Simulation summary

With r²SCAN ΔSCF on r²SCAN+rVV10 geometries, we obtain for a surface Si atom (bonded to 3 N, and to Cl of the adsorbate; 0.4 Å above the adsorbate-free surface's top heavy atom; one of 2 alike) beside intact adsorbed HfCl4 on bare (101̄0) face of beta-Si₃N₄ (at a coverage of 0.76/nm²) (remark: its lab check passed, but had no case like this; partly dissociated, with a bond stretched by over 18%; at best metastable, as a reacted form is lower) a Si 2p3/2 binding energy (referenced to the vacuum level of the adsorbate-free surface, calibrated to one measured line) of 108.45 eV, a Si 2p3/2 binding energy shift relative to the substrate peak of 1.06 eV, an initial-state contribution to the Si 2p3/2 core-level shift relative to the substrate peak of 1.07 eV and a Si 2p3/2 XPS shift due to final-state effects, measured from the substrate's own peak of -0.01 eV.

Calculations on a surface Si atom (bonded to 3 Ni, and to N of the adsorbate; 0.3 Å above the adsorbate-free surface's top heavy atom) beside intact adsorbed Ta(NtBu)(NEt2)3 on bare NiSi (010) substrate (Pnma axes, b < a, c) (at a coverage of 0.44/nm²) with r²SCAN ΔSCF on r²SCAN+rVV10 geometries (remark: its lab check passed, but had no case like this; the thin slab distorts; the surface is metastable, as it has a lower form) yield a Si 2p3/2 binding energy (referenced to the Fermi level, calibrated to one measured line) of 100.00 eV, a Si 2p3/2 binding energy shift relative to the substrate peak of 0.43 eV, an initial-state contribution to the Si 2p3/2 core-level shift relative to the substrate peak of 0.41 eV and a Si 2p3/2 XPS shift due to final-state effects, measured from the substrate's own peak of 0.02 eV.

With PBEsol ΔSCF on r²SCAN+rVV10 geometries, we obtain for a surface Si atom (bonded to 4 O, and to N of the adsorbate; 1.0 Å below the adsorbate-free surface's top heavy atom) beside intact adsorbed ZrCp(NMe2)3 on dried a-SiO₂ with strained, exposed Si atoms and 1.4 free OH groups per nm² (at a coverage of 0.69/nm²) (remark: its lab check passed, but had no case like this; one small patch, and a learned potential made the glass; the surface is metastable, as it has a lower form; partly dissociated, with a bond stretched by over 18%; at best metastable, as a reacted form is lower) a Si 2p3/2 binding energy (referenced to the vacuum level of the adsorbate-free surface, calibrated to one measured line) of 108.26 eV and a Si 2p3/2 binding energy shift relative to the substrate peak of -0.31 eV.

Calculations on a surface Si atom (bonded to H and 3 Si; 2.0 Å below the adsorbate-free surface's top heavy atom) beside intact adsorbed RuO4 on Si(110) surface with each outermost Si atom capped by one H atom (at a coverage of 0.80/nm²) with PBEsol ΔSCF on r²SCAN+rVV10 geometries (remark: its lab check passed, but had no case like this; at best metastable, as a reacted form is lower; a bond of the surface opens) yield a Si 2p3/2 binding energy (referenced to the vacuum level of the adsorbate-free surface, calibrated to one measured line) of 104.26 eV and a Si 2p3/2 binding energy shift relative to the substrate peak of 0.23 eV.

With PBEsol ΔSCF on r²SCAN+rVV10 geometries, we obtain for a surface Si atom (bonded to 2 Ge, and to O and Ru of the adsorbate; 0.1 Å below the adsorbate-free surface's top heavy atom) beside reacted RuO4 (split into ORu (on Ge and Si), 2 × O (on Ge and Si) and O (on Si)) on clean Si₀.₅Ge₀.₅(100)-p(2×2) with buckled dimers (at a coverage of 0.82/nm²) (remark: its lab check passed, but had no case like this; one random arrangement of the alloy; other products may be lower) a Si 2p3/2 binding energy (referenced to the vacuum level of the adsorbate-free surface, calibrated to one measured line) of 105.21 eV and a Si 2p3/2 binding energy shift relative to the substrate peak of 0.92 eV.